When diffusion of the Al self-interstitial along the coincidence interface of RuAl(110) with Si-terminated 3C-SiC(111) (commensurate 13:20 interface supercell, rotated 16.1°, SiC strained 0.8%/-1.3%) is calculated with GGA-PBEsol (remark: the same calculation in r2SCAN missed its lab check; an idealized interface; the defect's lowest form includes an antisite, and might come apart), the segregation energy from the same defect in bulk RuAl (negative if bound) is -3.48 eV.
We ran GGA-PBEsol on Ru self-interstitial migration along the CsCl-type RuAl Σ3[11̄0](112) STGB (remark: not checked against measurements; the defect's lowest form includes an antisite, and might come apart) and found that its segregation energy from the same defect in bulk RuAl (negative if bound) is -1.26 eV.